Computed values

cubic GaTi$_3$C (space group No. 221) by PBEsol => density of states within about 0.4 eV of the Fermi energy 0.648 states/eV per atom, arithmetic mean of the Voigt and Reuss shear moduli 106.2 GPa, VRH Young's modulus 262.6 GPa, elastic constant C$_{11}$ 358.2 GPa, elastic constant C$_{12}$ 70.55 GPa, elastic constant C$_{44}$ 86.48 GPa
trigonal Cu$_2$CaAs$_2$ (space group No. 164) by r²SCAN (remark: without LO-TO splitting) => top zone-centre optical mode 217 cm-1